r2SCAN+rVV10 gives La8P4Se3 (space group C2/m) a magnetic moment of 0.00 Bohr magnetons per atom.